Computed values

Task: estimate the DFT-LDA result for Cu4IBr3 [P-43m].
Answer: theoretical band gap 0.21 eV

Q: What does r2SCAN meta-GGA give for a (11-20) film of VSe (about 7 Å thick) (remark: not the ground state; doubtful)?
A: The workfunction is 4.38 eV.

Task: estimate the DFT (PBE) result for a CoCuAl2(010) slab [Pmc2_1] (slab thickness = 15.3 Å).
Answer: workfunction 4.46 eV

Task: estimate the DFT-LDA result for In3Al4P4As3 [Cm].
Answer: theoretical largest eigenvalue gap in the neighborhood of the Fermi level 0.611 eV and theoretical HOMO-LUMO gap 0.611 eV

Task: estimate the DFT (PBEsol) result for a neutral Ti antisite on the Zr site (TiZr) in HfZrTiN3 [P3m1] (24-atom supercell at +1.5% equibiaxial strain parallel to (0001), pure elements as reservoirs).
Answer: defect formation energy 0.36 eV

Task: estimate the HSE06@PBE result for Na4Au2SbAs [Amm2].
Answer: theoretical band gap 0.74 eV

Task: estimate the DFT (PBE) result for ZrTiGeSi3 [C2] (remark: doubtful: it includes the strain energy of another functional's geometry).
Answer: E_form -0.48 eV per atom

Task: estimate the DFT (PBE) result for neutral interstitial F (F(i)) in GeSiO4 [C222_1] (simulation box of 24 atoms).
Answer: maximum displacement of a host atom from its unrelaxed position 0.738 Å

Q: What does DFT (PBEsol) give for a Co2Pd(001) slab [Immm] (slab thickness = 4.0 Å)?
A: The density of states N(E) averaged over approximately EF ± 0.2 eV is 1.662 states/eV per atom, the DOS spin polarization near EF is -82.78 % and the largest single-site spin moment (m_max) is 1.930 μB.

Measurements on the (110) surface of K (Im-3m) find a work function of 2.39 eV (single crystal, (110) face).
Task: estimate the r2SCAN meta-GGA result for the (110) surface of K [Im-3m] (3.7 Å film) (remark: doubtful: the k-mesh, or the interpolation on it, may be too coarse).
Answer: workfunction 2.45 eV

Task: estimate the HSE06 hybrid DFT result for a 2D sheet of antimony(III) telluride (Sb2Te3) [R-3m] (3-layer-thick film).
Answer: VBM depth below vacuum 4.75 eV

Task: estimate the r2SCAN meta-GGA result for cubic strontium fluoride.
Answer: theoretical band gap 7.56 eV

Task: estimate the HSE06@PBE result for a Na4H3F(110) slab [P4/mmm] (slab thickness = 7.1 Å).
Answer: theoretical band gap 4.30 eV

Task: estimate the DFT (PBE) result for Li-site Mg (MgLi) in rock-salt lithium chloride (on 1 of 27 sublattice sites) (remark: doubtful: it includes the strain energy of another functional's geometry).
Answer: substitution energy E_sub 3.07 eV

Q: What does SevenNet-l3i5 (machine-learned potential) give for rutile-type rhodium dioxide?
A: The average volume per atom is 10.8 Å³ per atom.

Q: What does DFT (PBE) give for ThCr2Si2-type BaRu2As2?
A: The density of states N(E) averaged over approximately EF ± 0.4 eV is 0.415 states/eV per atom.